First-principles data

Within WC, Y6Ru4AgAu [#139] (remark: doubtful: it includes the strain energy of another functional's geometry) is found to have an energy of mixing ΔE_mix (reference states: Y3Ru2Au and Y3Ru2Ag, both in space group P4/mmm) of -0.765 meV atom⁻¹.